| crystal | symmetry | theory | remark | result |
|---|---|---|---|---|
| BaAg2GaGe | P4/nmm | DFT-r2SCAN | - | Bader partial charge averaged over Ba sites 1.27 e; Bader partial charge averaged over Ag sites -0.44 e; Bader partial charge averaged over Ga sites 0.01 e; Bader partial charge averaged over Ge sites -0.41 e |
| Pt-Ga-Al compound Pt₆Ga₈Al | R3̄ | DFT-r2SCAN | - | shear modulus G 52.4 GPa; elastic modulus 141 GPa; lateral contraction ratio ν 0.35; density ρ 11.9 g/cm3; bulk modulus 152 GPa; AU 0.09 |
| Hf-Cr-Al compound Hf₂Cr₃Al | R3̄m | DFT-r2SCAN | - | ΔEf -0.06 eV per atom |
| Zr-Ir compound ZrIr | Cmcm | DFT-r2SCAN | - | N(EF) 0.33 per eV per atom |
| magnesium cobalt oxide (Mg₂Co₃O₈) | P6₃mc | r²SCAN+SOC | - | orbital contribution to the Co magnetic moment with spins oriented along the c axis 0.016 μB; Co orbital moment for magnetization along the a axis 0.024 μB |
| strontium magnesium tantalum oxide (Sr₃MgTa₂O₉) | P3̄m1 | DFT-r2SCAN | - | electron occupation of the 5d subshell per tantalum atom 2.4; occupied Ta 5d band center relative to the valence band maximum -3.65 eV; electron occupation of the 2p subshell per oxygen atom 5.1; occupied O 2p band center relative to the valence band maximum -2.11 eV |
| Rb₂SnO₂S | Cmcm | DFT-r2SCAN | - | electron mass parallel to the c-axis 0.32 m0; electron effective mass along b 0.41 m0; effective electron mass in the a direction 0.49 m0 |
| cubic perovskite SrTcO₃ | - | DFT-r2SCAN | - | mean Tc spin moment together with the spin it induces in its surroundings 2.53 μB |
| CuGe₂SiP₄ | I4̄2m | DFT-r2SCAN | - | CIELAB lightness L* 67; color coordinate a* 0.00; CIELAB yellow-blue coordinate b* -6; C* (CIELAB color) 6 |
| Pd | R3̄m | DFT-r2SCAN | - | CIELAB lightness L* 86; color coordinate a* 1; CIELAB yellow-blue coordinate b* 1; C* (CIELAB color) 1 |
| C5H6Br2N2 | Cmce | r²SCAN+rVV10 | - | K/μ 3.23; longitudinal acoustic velocity 3.07 km/s; transverse wave speed cT 1.44 km/s; Debye velocity 1.62 km/s; Debye characteristic temperature 208 K; κ_min 0.62 W/(m K) |
| Ni2Pt6Zn | P42/mnm | DFT-r2SCAN | - | V/N 14.1 Å³/atom |
| calcium magnesium oxide (Ca₃MgO) | Pm3̄m | DFT-r2SCAN | - | V/N 24.4 Å³/atom |
| Y-Al compound YAl | Cmcm | DFT-r2SCAN | - | N(EF) 0.56 per eV per atom |
| Ca-Pd-In compound Ca₅Pd₆In | Immm | DFT-r2SCAN | - | width of the energy range where the principal components of Re ε differ in sign 0.00 eV; average imaginary part of the interband relative permittivity (800–2500 nm) 42 |
| Pb2(IO3)(PO4) | P21/c | DFT-r2SCAN | - | energy above hull (E_hull) 0.0 meV per atom; atomisation energy per atom 4.22 eV per atom; density ρ 6.84 g/cm3; ΔHf (incl. SOC) -1.402 eV per atom |
| C₁₁H₁₆N₂O₄S | P2₁ | r²SCAN+rVV10 | - | splitting of the top two valence bands 0.24 eV |
| Sc-Nb-Co compound Sc₄NbCo₅ | P4/mmm | DFT-r2SCAN | - | N(EF) 0.46 per eV per atom |
| AgV4O10 | P1 | DFT-HSE06 | - | largest sphere-integrated V moment magnitude 0.65 μB |
| Eu4BiI5 | C2/m | r²SCAN+rVV10 | - | first-neighbor distance r(Eu–Bi) 3.22 angstrom; first-neighbor distance r(Eu–I) 3.23 angstrom |
| yttrium hafnium phosphide (Y₂HfP₃) | P3̄m1 | DFT-r2SCAN | - | ΔEf -1.72 eV per atom |
| UNCl | P4/nmm | DFT-r2SCAN | - | electric field gradient Vzz at N 0.39 ×10²¹ V/m²; asymmetry parameter η of the N EFG tensor 0.19; unsigned quadrupole coupling constant (QCC) of N 0.191 MHz; maximum nitrogen nuclear quadrupole resonance (NQR) frequency 0.153 MHz; electric field gradient Vzz at Cl -1.03 ×10²¹ V/m²; asymmetry parameter η of the Cl EFG tensor 0.01 |
| Ti₂NiPdCu₂Al₂ | P4̄m2 | DFT-r2SCAN | - | absorptive part of the interband relative permittivity at 0.5 eV 20; absorptive part of the interband relative permittivity at 0.75 eV 39; absorptive part of the interband relative permittivity at 1 eV 46; absorptive part of the interband relative permittivity at 1.25 eV 31; absorptive part of the interband relative permittivity at 1.5 eV 21; absorptive part of the interband relative permittivity at 2 eV 15 |
| Mn3Co | P4/mmm | DFT-r2SCAN | - | Mn 3d projected DOS at the Fermi level (states/eV per Mn atom) 0.30; Co 3d projected DOS at the Fermi level (states/eV per Co atom) 0.092 |
| CsCuPaS4 | P21/m | r²SCAN+rVV10 | - | V/N 24.2 Å³/atom |
| barium strontium arsenide (BaSrAs) | P3m1 | r²SCAN+rVV10 | - | electron occupation of the 5p subshell per barium atom 6.0; barium 5p band centre (filled states only, Fermi level at zero) -14.21 eV; electron occupation of the 4s subshell per arsenic atom 1.8; arsenic 4s band centre (filled states only, Fermi level at zero) -9.79 eV; electron occupation of the 4p subshell per arsenic atom 5.0; arsenic 4p band centre (filled states only, Fermi level at zero) -1.83 eV |
| Sc₆AsTe₃S₂ | C2/m | DFT-r2SCAN | - | ΔEf -1.64 eV per atom |
| NdTbH₂I₄ | P6̄m2 | DFT-HSE06 | 4f levels left out | calculated lowest direct bandgap 3.80 eV; bandgap calculated with spin–orbit coupling (SOC) 3.41 eV; calculated minimum direct band gap with spin-orbit coupling 3.68 eV |
| CuZnAs₂O₇ | P2₁/c | DFT-r2SCAN | - | ΔEf -1.29 eV per atom |
| V-Mo-Ni compound V₂MoNi | P4/mmm | DFT-r2SCAN | - | relative change in magnetic moment per unit volumetric strain, (dM/M)/(dV/V) 2.88; bulk modulus 207 GPa |
| LiAg3Ru2O6 | C2/m | DFT-r2SCAN | - | unsigned quadrupole coupling constant (QCC) of Ru 147 MHz; maximum ruthenium nuclear quadrupole resonance (NQR) frequency 44.2 MHz |
| La-Pd-Sn-Bi compound La₂Pd₄Sn₃Bi | P4̄m2 | DFT-r2SCAN | - | La 5d projected DOS at the Fermi level (states/eV per La atom) 0.86; La 4f projected DOS at the Fermi level (states/eV per La atom) 0.11; Pd 4d projected DOS at the Fermi level (states/eV per Pd atom) 0.30; Sn 5s projected DOS at the Fermi level (states/eV per Sn atom) 0.056; Sn 5p projected DOS at the Fermi level (states/eV per Sn atom) 0.61; Bi 6s projected DOS at the Fermi level (states/eV per Bi atom) 0.12 |